Calculated properties

Formula, System, Method, Remark, Result
Ru(10-10) with a terrace Cl density of 1.1 per nm², "etch step *RuO3 + *Cl → RuO3Cl(g) (the Ru is an adatom, and takes Cl from the terrace), 0.92 nm² surface cell", r2SCAN+rVV10, not checked against measurements; r2SCAN+rVV10's magnetism here may be an artefact; the saddle may be that of another motion, ΔE‡ 0.53 eV
β-Si3N4(0001) with 6.0 F and 6.0 NH per nm², "etch step (*N)SiF3 + HF(g) + NH3(g) → *NH + NH3(g) + SiF4(g) (HF breaking the last Si-N back bond, with NH3 as the proton's relay; once the site has reacted with 2 HF), 1.50 nm² cell", r2SCAN+rVV10, this method missed its lab check on barriers, "barrier height referenced to an intermediate 1.06 eV; ΔE‡ measured from the separated reactants -0.31 eV; ΔE‡_rev (adsorbed products → TS) 1.27 eV; max(E_later − E_earlier) over all pairs of states on the reaction pathway, desorption included 1.06 eV"
β-phase PbF2(111), "ligand transfer F* + AlCl(CH3)2 → Cl* + AlF(CH3)2, which hands Cl to a top Pb atom (originally bonded to 7 F), 1.35 nm² surface cell", RPBE//r2SCAN+rVV10, r2SCAN+rVV10 missed its lab check on barriers; may include a rearrangement of the surface; no saddle was found; the barrier may be largely the molecule's release from another site, E(TS) − E(adsorbed state) 0.73 eV
clean Si(111)-(2×2) adatom–rest-atom surface, "etch step CF4(g) → CF3 (on 1 Si) + F (on 1 Si), with the surface's Si-Si parted (CF4 breaking its C-F bond), 1.54 nm² surface cell", HSE06-D3(BJ)//r2SCAN+rVV10, not checked against measurements; a spin crossing wasn't calculated, E(TS) − E(adsorbed state) 1.77 eV; energy of the TS referenced to the separated reactants 1.60 eV; reverse activation energy 3.57 eV; max_(i<j) (Ej − Ei) along the reaction path 1.77 eV
hydroxylated α-quartz SiO2(0001) surface with a geminal silanol density of 9.7 OH/nm², "etch step (*O)SiF3 + HF(g) + iPrOH(g) → *OH + CH3(CH(CH3)(OH))(g) + SiF4(g) (HF breaking the last Si-O back bond, with iPrOH as the proton's relay; once the site has reacted with 1 HF), 1.44 nm² surface cell", r2SCAN+rVV10, this method missed its lab check on barriers, "E(TS) − E(adsorbed state) 1.07 eV; energy of the TS referenced to the separated reactants -0.43 eV; barrier for the reverse step, starting from the adsorbed products 0.49 eV; largest cumulative energy rise from any state to a later one on the reaction and desorption pathway 1.28 eV"
amorphous GeSe2, "reaction Ge-Se + NH3 → Ge-NH2 + H-Se of one molecule with one Ge-Se bond, at the bond with the lowest transition state found", rev-vdW-DF2 on r2SCAN+rVV10 geometries, "barely checked against measurements; a learned potential made the glass; probably about 0.2 eV too low, to judge by coupled cluster on molecules; a higher saddle may lie on the way", transition-state energy above the molecule's lowest state beside the bond 0.82 eV
clean (110) surface of Nb, "reaction WF6 → WF5* + F* (dissociative adsorption), 1.23 nm² surface cell", rev-vdW-DF2//r2SCAN+rVV10, r2SCAN+rVV10 missed its lab check on barriers; a structure isn't fully relaxed; other bonds change too, activation barrier relative to the start of the reaction pathway 0.05 eV; apparent barrier referenced to separated reactants -2.41 eV; reverse activation energy 2.21 eV
clean GaAs(110) surface, "etch step *GaBr + HBr(g) → *GaBr-Br + H (on 1 As), where Br is shared with Ga (HBr splitting its H-Br bond; once the site has reacted with 1 HBr), 1.35 nm² surface cell", r2SCAN+rVV10, not checked against measurements; a barrierless path may exist; a higher saddle may lie on the way; the molecule first splits at other atoms; the saddle covers only a later part of the step, Ea from the start of the path 0.95 eV; ΔE‡ measured from the separated reactants -0.46 eV
clean MgO(100), "reaction Si2Cl6 → SiCl3* + SiCl3* (dissociative adsorption; SiCl3 = trichlorosilyl), 1.41 nm² surface cell", rev-vdW-DF2//r2SCAN+rVV10, r2SCAN+rVV10 missed its lab check on barriers, "activation barrier relative to the start of the reaction pathway 0.68 eV; apparent barrier referenced to separated reactants 0.29 eV; reverse barrier (from the adsorbed state) 1.78 eV; ΔE‡_overall, largest rise from any state to a subsequent one 0.68 eV"
hydrogen-covered Si(001) with a (2×1) reconstruction, "reaction CH3(g) + H* → CH4(g) (abstraction by a radical) at a surface Ge atom next to Si, 2.36 nm² supercell", rev-vdW-DF2//r2SCAN+rVV10, r2SCAN+rVV10 missed its lab check on barriers, "E_act (adsorbed reactants → TS) -0.02 eV; E(TS) − E(separated reactants) -0.16 eV; ΔE‡_rev (adsorbed products → TS) 1.60 eV; overall barrier Eb (biggest climb from any state to a downstream state, up to and including desorption) 0.14 eV"
clean GaSb(110) surface, "reaction Ga(CH3)3(g) → Ga(CH3)2* + CH3* (dissociative adsorption; Ga(CH3)2 goes to the Sb atom and CH3 to the Ga atom) at two bonded surface atoms (bare Ga and bare Sb), 1.58 nm² surface cell", rev-vdW-DF2//r2SCAN+rVV10, r2SCAN+rVV10 missed its lab check on barriers, "barrier height referenced to the adsorbed state 0.28 eV; apparent barrier referenced to separated reactants -0.40 eV; reverse activation energy 0.59 eV; ΔE‡_overall, largest rise from any state to a subsequent one 0.28 eV"
bare m-ZrO2(001) surface, "etch step CF3I(g) → CF3 (on 1 O and 1 Zr) + I (on 2 Zr), with the surface's O-Zr formed (CF3I breaking its C-I bond), 1.07 nm² surface cell", ωB97M-V//r2SCAN+rVV10, "not checked against measurements; the surface is metastable, as it has a lower form", E(TS) − E(adsorbed state) 2.03 eV; energy of the TS referenced to the separated reactants 1.31 eV; reverse activation energy 4.24 eV; max_(i<j) (Ej − Ei) along the reaction path 2.03 eV